Calculated properties

crystal; space group; system; theory; remark; result
vacuum-separated HfO2 (001) slab containing 6 cation planes and constructed from the nonpolar orthorhombic structure (space group Pbcn); -; clean slab, indexed to a 4.9 × 5.7 × 5.2 Å bulk cell; one-shot HSE06 on r2SCAN+rVV10 orbitals and geometries; "this method missed its lab check; the k-mesh can miss a band edge"; ionisation potential from the bulk valence band maximum averaged over the two faces 8.43 eV
Al4Ca; I4/mmm; jump of one host Al atom into a neighboring Al vacancy, 2.65 Å jump with fractional vector 0, 0.5, 0.14, from the 4d Al site to the 4e Al site; RPBE; not checked against measurements; "saddle-point energy relative to the initial state 0.13 eV; reverse migration barrier 0.02 eV"